Computed values

r²SCAN predicts that BaPdSn4 (Cmcm) has an average volume per atom of 26.9 Å3/atom. r²SCAN gives K2CaZr(C2O4)4·8H2O (I-4) a bandgap (r2SCAN, SOC not included) of 3.60 eV. r²SCAN gives MgCu4Sn-type GdMgNi4 an unscreened Drude plasma energy of 3.46 eV, a position of the lowest plasmon resonance of 8.69 eV, a LSPR quality factor −ε′/ε″ (λ = 633 nm) of 0.55, an absorptance averaged over the solar spectrum in the opaque limit of 38 %, a fraction of daylight transmitted by a 10-nm-thick film of 29 % and an average imaginary part of the interband relative permittivity (800–2500 nm) of 49. r²SCAN gives Zr3PdAl3Ge2 (P-62m) an on-site magnetic moment m_Zr of 0.13 μB. r²SCAN gives Ta3RhPt2 (P4/mmm) a Fermi-level density of states of 0.63 per eV per atom. HSE predicts that fresnoite-type Cs2V3O8 has a calculated lowest direct bandgap of 3.08 eV. r2SCAN+rVV10 gives Rb2TlAg2Br7 (I4/mmm) a Fermi-level density of states g(E_F) in the presence of SOC of 0.18 per eV per atom. r2SCAN + spin-orbit coupling gives KBrCl6 (C2/m) an energy separation of the spin-split valence bands of 0.00 meV, a coefficient α of the SOC-induced valence-band spin splitting of 0.00 eV Å, a SOC-induced conduction-band spin splitting of 0.00 meV and a conduction-band spin-splitting coefficient α of 0.00 eV Å. HSE gives CaLa2TiO6 (P2_1/c) a calculated bandgap of 4.98 eV. r²SCAN gives ordered In0.8Ga0.2Sn (Cmmm) an ε_1 at 633 nm of -40 and an absorptive part ε_2 of the complex permittivity for 633 nm light of 25. r²SCAN predicts that Ta3MoGa2C2 (P3m1) has a G of 115 GPa, a modulus of elasticity of 292 GPa, a transverse contraction ratio of 0.27, a calculated density of 11.9 g/cm³, a bulk modulus of 207 GPa and a universal elastic anisotropy index of 0.52. r²SCAN gives barium tellurite (Pnma) a formation energy per atom of -2.05 eV atom⁻¹.